Computed values

Task: estimate the r²SCAN result for manganese protactinium oxide (MnPa<sub>4</sub>O<sub>10</sub>) (I4/m).
Answer: net moment 0.20 μB/atom